Computed values

We ran r²SCAN on LiSrPd (P4/nmm) and found that its ratio of absorption cross-section to particle volume for a small sphere suspended in water at wavelengths of 400 to 700 nm is 27 μm²/μm³ and its ratio of absorption cross-section to particle volume for a small sphere suspended in water at wavelengths of 700 to 1350 nm is 8.5 μm²/μm³.
When tetragonal Au2 Cu1 Pd1 (P4/mmm) is calculated with r²SCAN, the ratio of absorption cross-section to particle volume for a small sphere suspended in water at wavelengths of 400 to 700 nm is 20 μm²/μm³ and the ratio of absorption cross-section to particle volume for a small sphere suspended in water at wavelengths of 700 to 1350 nm is 5.7 μm²/μm³.
When hexagonal As2 Ni1 Zr6 (P$\bar{6}$2m) is calculated with r²SCAN, the ratio of absorption cross-section to particle volume for a small sphere suspended in water at wavelengths of 400 to 700 nm is 15 μm²/μm³ and the ratio of absorption cross-section to particle volume for a small sphere suspended in water at wavelengths of 700 to 1350 nm is 4.4 μm²/μm³.
When YBi2F11 (Ibam) is calculated with r²SCAN, the ratio of absorption cross-section to particle volume for a small sphere suspended in water at wavelengths of 400 to 700 nm is 3.6 μm²/μm³ and the ratio of absorption cross-section to particle volume for a small sphere suspended in water at wavelengths of 700 to 1350 nm is 23 μm²/μm³.